Calculated properties

We ran DFT-r2SCAN on V_O–2Cl complex near the interface of a-SiO2 on a-InGaZnO4 (in the amorphous InGaZnO4, 0.8 Å away from interface 1) (remark: one site in one model; a lower structure may be missing; includes a wider rearrangement of the stack; its depth differs with its charge; not checked against measurements) and found that its binding energy (positive if bound) relative to 2 free Cl atoms (charge +2 before and after) is 2.32 eV and its binding energy (positive if bound) relative to 2 free Cl atoms (Fermi level at the VBM of amorphous InGaZnO4) is 2.32 eV.
When gaseous NH2F (name: fluoroamine) is calculated with binary-encounter-Bethe (BEB) theory on Hartree-Fock orbitals with an ωB97M-V threshold (remark: not checked against measurements), the peak total electron-impact ionization cross section is 3.55 Å² and the electron energy at the peak of the ionization cross section is 102 eV.
When the reaction [C2H3O2]* + MoO2Cl2 → Cl* + [C2H3O2]MoO2Cl* at a full inhibitor layer of acetic acid (bound by AcOH + OH* → C2H3O2* + H2O; 3.9 per nm²) on OH-terminated amorphous Ta2O5 (4.7 OH nm⁻²) (1.27 nm² slab cell, gas phase at 10 Pa) is calculated with transition-state theory on r2SCAN+rVV10 (remark: not checked against measurements; a lower path may exist; from a constrained structure, not a true saddle; in the adsorbed product the ligand only bridges to the surface; one patch of a glass that a learned potential made; the reference layer relaxed to a lower form; the slab has a lower form; the top may be a constrained point on the way into the layer; with estimated vibrations), the log10 of the reverse rate constant in s⁻¹ (400 °C) is 11.3.
When the Li + Ge system (two neutral atoms in free space) (lowest state found, impact parameter b = 0, vs. E_cm) is calculated with scalar-relativistic ωB97M-V (remark: not checked against measurements), the distance of closest approach (at 1 eV) is 1.657 Å, the distance of closest approach (at 3 eV) is 1.510 Å, the distance of closest approach (at 10 eV) is 1.196 Å, the distance of closest approach (at 30 eV) is 0.910 Å, the distance of closest approach (at 100 eV) is 0.654 Å and the distance of closest approach (at 300 eV) is 0.4503 Å.
We ran transition-state theory on optB88-vdW//r2SCAN+rVV10 on the reaction [CH3O3S]* + HfCl4 → Cl* + [CH3O3S]HfCl3* at a full inhibitor layer of methanesulfonic acid (bound by MeSO3H → CH3SO3* + ½ H2; 5.7 per nm²), less one molecule per cell, on bare Ru(0001) (1.57 nm² cell, gas at 10 Pa) (remark: not checked against measurements; from a constrained structure, not a true saddle; the product can fall back, so it assumes a further step that takes 1 s; the top may be a constrained point on the way into the layer; with estimated vibrations) and found that its log10 of the net rate per site in s⁻¹, ignoring competing reactions (150 °C) is -1.6, its log10 of the net rate per site in s⁻¹, ignoring competing reactions (250 °C) is 1.1 and its log10 of the net rate per site in s⁻¹, ignoring competing reactions (350 °C) is 2.5.
When Ge (Fd-3m) with B on 3.12% of the Ge sites (1.4×10²¹ cm⁻³) (periodic array of neutral dopants, at the undoped r2SCAN lattice, no spin-orbit coupling, conduction band edge taken at L) is calculated with HSE06 on r2SCAN geometries (remark: this method missed its lab check; the band edge that is followed isn't the host's outermost in this method), the calculated change in the band gap (undoped host with as many holes in jellium) is -0.017 eV.
When the C_O substitution in the Ti3AlC(001)/amorphous HfO2/Ti3AlC(001) sandwich (topmost electrode plane facing the oxide at interface 1, 1 Al + 2 Hf ligands, N_s = 7.2×10¹³ cm⁻²) is calculated with DFT-HSE06 (remark: one site in one model; the defect moves or rebonds away from this site; run without spin), the Bader charge of the C atom is -2.60 e.
We ran DFT-HSE06 on interstitial potassium in 2H-MoS2 (remark: a lower state may be missing; this method missed its lab check) and found that its highest stable charge is 1 e and its lowest stable charge is 0.00 e.